Formula & Symmetry & Functional & Average volume per atom [Å³/atom] \\
\hline
rubidium lead chloride RbPb$_{2}$Cl$_{5}$ & P2$_{1}$/c, monoclinic & optB88-vdW & 28.3 \\